First-principles data

thermal ALD of Ru on Ru(0001) from Ru(tmm)(CO)3, then HCOOH (doses: 10 Pa for 2 s then 100 Pa for 10 s, with 5 s purges, tmm: trimethylenemethane) was studied in a mean-field microkinetic model on optB88-vdW//rev-vdW-DF2 (worse than guessing on published processes) (remark: this model missed its lab check; the model has no sink for the precursor's carbon, so any that stays limits growth; unlimited, CVD-like growth from an endless supply of gas, with solid C favoured; the precursor alone deposits more if its residues can form a compound), where its net Ru growth per cycle (400 °C) equals 6.7 atoms/nm².